When tetragonal ZrS in P4/nmm, No. 129 (+4.5% shear strain between [100] and [001]) is calculated with r²SCAN (remark: doubtful: the cells may differ in a second way, such as a distortion that only some of them made, so their differences needn't come from the stated change), the D(E) averaged from about 0.2 eV below to about 0.2 eV above E_F is 0.487 states/eV per atom, the average v_F is 4.773 10⁵ m/s, the directionally averaged bare plasma frequency is 4.761 eV, the direction-averaged ρλ is 13.34 10⁻¹⁶ Ω m², the energy difference ΔE with respect to the unstrained lattice is -3.977 meV atom⁻¹ and the τ_shear is 0.848 GPa.
We ran GGA-PBEsol on D022 Al3Ti and found that its D(E) averaged from about 0.2 eV below to about 0.2 eV above E_F is 0.430 states/eV per atom, its average v_F is 4.644 10⁵ m/s, its G_H is 92.07 GPa, its Young's modulus (Voigt–Reuss–Hill average) is 216.7 GPa, its C11 is 201.9 GPa and its C12 is 90.08 GPa. Experiment gives it a shear modulus of 93 GPa (tI8, polycrystal, average of single-crystal constants), a Young's modulus of 215 GPa, a C11 of 217.7 GPa (tetragonal, single crystal) and a C12 of 57.7 GPa (tetragonal, single crystal).
When tetragonal TiH2 (at 7.5 GPa) is calculated with GGA-PBEsol, the D(E) averaged from about 0.2 eV below to about 0.2 eV above E_F is 0.316 states/eV per atom, the average v_F is 2.864 10⁵ m/s, the directionally averaged bare plasma frequency is 3.371 eV, the in-plane Drude plasma frequency is 3.281 eV, the ħω_p,c is 3.543 eV and the direction-averaged ρλ is 14.98 10⁻¹⁶ Ω m².
When TaNbN in P4/nmm is calculated with GGA-PBE, the D(E) averaged from about 0.2 eV below to about 0.2 eV above E_F is 0.549 states/eV per atom.